First-principles data

1. Co2NiIr2Al5 in P-1: r2SCAN+rVV10 density of states within about 0.4 eV of the Fermi energy 0.398 states/eV per atom
2. Ta4Ru2NiAl9 in P4mm, -4.5% biaxial strain in the (001) plane: r2SCAN+SOC density of states within about 0.4 eV of the Fermi energy 0.555 states/eV per atom, strain-induced change in total energy 41.10 meV/atom, average in-plane stress (tensile positive) -10.75 GPa
3. Mn2IrRh2PtAl2 in P-4m2, P-4m2 order with 33% unlike pairs: DFT-PBEsol density of states within about 0.4 eV of the Fermi energy 0.382 states/eV per atom, spin polarization near EF 42.60 %, largest on-site spin moment 3.607 μ_B, E − E(P-4m2 order, 100% unlike pairs) 14.31 meV/atom
4. BaSr3Cd4Bi4S2 in Amm2, at 1.5 GPa: DFT-r2SCAN (remark: doubtful) density of states within about 0.4 eV of the Fermi energy 0.294 states/eV per atom
5. Fe3Cu5 in P2/m: DFT-PBEsol (remark: doubtful: the cells may be in different spin or electronic states, so their differences needn't come from the stated change) density of states within about 0.4 eV of the Fermi energy 0.865 states/eV per atom, largest on-site spin moment 2.613 μ_B
6. Pb5Se6 in C2/m: DFT-PBEsol density of states within about 0.4 eV of the Fermi energy 0.560 states/eV per atom
7. CdGeN2 in R-3m: DFT-PBEsol density of states within about 0.4 eV of the Fermi energy 0.187 states/eV per atom
8. Cu2ZnGeSTe3 in Amm2, at 6 GPa: DFT-PBEsol density of states within about 0.4 eV of the Fermi energy 0.281 states/eV per atom
9. TiV3Si2C6 in P3m1: r2SCAN+rVV10 (remark: doubtful: the average over energy may be far from the value at the Fermi level itself, and can even change the other way) density of states within about 0.4 eV of the Fermi energy 0.369 states/eV per atom
10. NbPdSi in Pnma, +2% uniaxial strain along [100]: r2SCAN+D3(BJ)+SOC density of states within about 0.4 eV of the Fermi energy 0.512 states/eV per atom, strain-induced change in total energy 3.608 meV/atom, uniaxial stress σ (positive in tension) 3.876 GPa
11. niobium diselenide in P63/mmc, -1.5% uniaxial strain along [1-100]: r2SCAN+D3(BJ) density of states within about 0.4 eV of the Fermi energy 0.590 states/eV per atom, strain-induced change in total energy 1.991 meV/atom, uniaxial stress σ (positive in tension) -1.975 GPa
12. Pd8Ge2Bi in C2/m: DFT-PBEsol density of states within about 0.4 eV of the Fermi energy 0.421 states/eV per atom
13. Pd4Al3Ga3 in Pm, Pm order with 61% unlike pairs: DFT-r2SCAN density of states within about 0.4 eV of the Fermi energy 0.242 states/eV per atom, energy per atom referenced to the P2/c atomic arrangement 2.677 meV/atom
14. Mg4Hg2STe5 in P3m1: DFT (LDA) density of states within about 0.4 eV of the Fermi energy 0.347 states/eV per atom
15. Cr8Co6PdPt in P2/m, on the lattice of Ti8Co6PdPt: DFT-PBEsol density of states within about 0.4 eV of the Fermi energy 1.128 states/eV per atom, spin polarization near EF 65.88 %, Voigt–Reuss–Hill shear modulus 75.69 GPa, modulus of elasticity (Hill average) 188.5 GPa, largest on-site spin moment 2.401 μ_B, ν_VRH 0.245
16. HgInGa4Se8 in P-42m, -1% biaxial strain in the (001) plane: DFT-HSE06 density of states within about 0.4 eV of the Fermi energy 0.191 states/eV per atom